| Formula | System | Theory | Remark | Result |
|---|---|---|---|---|
| amorphous Al₂O₃ with 7.2 OH/nm² | reaction [C2H5O]* + Ru(EtCp)2 → EtCp* + [C2H5O]Ru(EtCp) (Ru(EtCp)2 = bis(ethylcyclopentadienyl)ruthenium) at a full inhibitor layer of ethanol (bound by EtOH + OH* → C2H5O* + H2O; 5.4 per nm²), less one molecule per cell,, 1.11 nm² cell, gas at 10 Pa | transition-state theory on ωB97M-V//r2SCAN+rVV10 | not checked against measurements; a higher saddle may lie on the way; from a constrained structure, not a true saddle; one patch of a glass that a learned potential made; the products lie above the transition state; the slab has a lower form; with estimated vibrations | log10 of net reaction events per site per second at 150 °C, disregarding competing reactions -43.6; log10 of net reaction events per site per second at 250 °C, disregarding competing reactions -35.7; log10 of net reaction events per site per second at 350 °C, disregarding competing reactions -30.3 |
| the gas-phase silylation SiH2I2 + Si2H6 → SiH3SiHI2 + SiH4 | - | ωB97X-D3(BJ) | - | entropy of reaction at 298 K and 1 bar -6.3 J/(mol K); ΣZPE(products) − ΣZPE(reactants) -2.0 kJ/mol |
| interstitial B at the Σ5 (310)[001] symmetric tilt grain boundary in θ-CuAl2 | most stable site, one solute atom per 0.91 nm² | r²SCAN | - | solute-to-nearest-Al distance for the B solute 2.11 Å; solute-to-nearest-Cu distance for the B solute 2.21 Å; volume of the Voronoi polyhedron around the B solute 10.7 Å³ |
| La/Nb co-substituted Pca2₁ ZrO₂ (La on 6.25% of cation sites, Nb on 6.25% of cation sites) | stress-free, one quasi-random Zr28La2Nb2O64 cell, uniform polarization reversal with oxygen crossing the cation planes, through Pbcm | HSE06 on r2SCAN+rVV10 geometries | not checked against measurements | barrier height for polarization switching 146.3 meV per formula unit |
| gas-phase oxidative addition Ir(acac)(CO) + N2H4 → Ir(acac)(NH2)2(CO) | acac: acetylacetonate | PW6B95-D3(BJ)//ωB97X-D3(BJ) | the same calculation in ωB97M-V missed its lab check on transition metals' reaction enthalpies | ΔHr(T = 298 K) -206.2 kJ/mol |
| gaseous Zr(iPr)(OMe)3 | - | PBE0-D3(BJ) | - | molecular dipole moment 1.81 D; ε_HOMO -6.06 eV; calculated HOMO-LUMO separation 5.72 eV; ZPVE 565.8 kJ/mol; S⦵(298 K) 571 J/(mol K); harmonic wavenumber of the strongest infrared band 1208 cm⁻¹ |
| Si₂₈B₂₄N₅₄C₈H₁₀ model of amorphous SiBCN with 8 at.% hydrogen | one Ne atom | r2SCAN+rVV10 | not checked against measurements; the glass is a bond-switching model; in some cells the top is approximate, as no saddle converged | 5-cell median of the bottleneck energy on the easiest permeation path through the glass, relative to the permeant in vacuum 0.39 eV; ZPE-corrected permeation barrier (highest point on the lowest-barrier path through the glass, relative to the free gas, median of 5 cells) 0.42 eV; energy barrier for diffusion along the easiest path through the glass (highest point minus lowest-energy site, median of 5 supercells) 0.56 eV; diffusion activation barrier ED with zero-point vibrational energy (deepest well to the highest point on the easiest path through the amorphous matrix, median for 5 cells) 0.57 eV |
| h-boron nitride | defect pair of an interstitial H atom and an interstitial H atom, at the measured lattice, charge +1, spin 1/2, about Cs symmetry, nucleus: N with 3 B at 1.46 Å, 1.86 Å from the atom with the most spin | HSE06 | this charge is never the stable one | p contribution to the site's PAW-sphere spin magnetisation 0.104 electrons |
| a-In–Ga–Zn–O with cation ratio In:Ga:Zn = 3:1:2 | Ga atom (bonded to 4 O at 1.82 to 1.94 Å), defect-free, quenched sample 4 | HSE06 on r2SCAN geometries | such values missed their lab check; a learned potential made the glass | ⁷¹Ga quadrupolar coupling constant C_Q 20.8 MHz |
| rutile tin dioxide | Mg substitutional on Sn, charge +1, spin 3/2, about Cs symmetry, nucleus: Sn with 6 O at 2.02 to 2.08 Å, 3.61 Å from the atom with the most spin, mean of 2 alike | HSE06 | a lower, rearranged state exists; the ground state is unsure; the isotropic part lacks core polarization | smallest-magnitude principal value of the ¹¹⁹Sn hyperfine tensor 6.45 MHz; ¹¹⁹Sn HFC tensor principal value (second largest in magnitude) 7.65 MHz; largest-magnitude principal value of the ¹¹⁹Sn hyperfine tensor 7.88 MHz |
| Mg-doped, O-deficient tetragonal HfO₂ (P42/nmc) with Mg on 3.12% of cation sites and compensating vacancies on 1.56% of O sites | stress-free, one quasi-random Hf31MgO63 cell | HSE06 on r2SCAN+rVV10 geometries | not checked against measurements | ΔE_HOMO relative to the polar Pca2_1 phase, aligned at the anions -0.08 eV; conduction band minimum relative to that of the polar Pca21 phase (aligned at the anions) 0.58 eV |
| gas-phase dissociative electron attachment e⁻ + ZnCl(NMe2) → Zn(NMe2)⁻ + Cl | - | ωB97M-V//ωB97X-D3(BJ) | not checked against measurements | minimum energy thermochemically required for the reaction at 0 K 3.20 eV |